Calculated properties

Within r2SCAN+rVV10, NaSrP3O9 (P-1) is found to have a bulk modulus K of 58 GPa.

Within r2SCAN+rVV10, MgSc2S4 (Fd-3m) is found to have a bulk modulus K of 78 GPa.

Ag2SnF7 (C2/c) was studied in r2SCAN+rVV10, where its bulk modulus K equals 20 GPa.

orthorhombic Li5AsSe4Cl2 (Amm2, no. 38) was studied in r2SCAN+rVV10, where its bulk modulus K equals 29 GPa.

Experiment gives MgGa2O4 (spinel, Fd-3m) a bulk modulus of 192 GPa (derived from measured elastic constants). inverse spinel magnesium gallate (Imma, no. 74) was studied in r2SCAN+U, where its bulk modulus K equals 197 GPa.

rhombohedral NbFe (R-3m, no. 166) was studied in DFT-r2SCAN, where its bulk modulus K equals 177 GPa.

hexagonal Ti2MnFe3 (P63/mmc, no. 194) was studied in DFT-r2SCAN, where its bulk modulus K equals 124 GPa.

SrNiO3 (Pm-3m) was studied in DFT-r2SCAN, where its bulk modulus K equals 159 GPa.